β-Si$_3$N$_4$ (0001) with surface densities of 6.0 nm⁻² for NH$_2$ and 6.0 nm⁻² for NH, surface N atom (bonded to H and Si, and to Sb of the adsorbate; accepting an H bond from N, donating an H bond to N; level with the adsorbate-free surface's top heavy atom) beside the adsorbed product of the step N-H* + SbCl3 → N-SbCl2* + HCl, surface coverage 0.67 nm⁻²; r2SCAN on r2SCAN+rVV10 geometries (remark: the product may have lower forms; less sure, as electrons probably drifted into a level that the hole pulls down); q$_{Bader}$(N) with the core hole (hole charge included) -1.47 e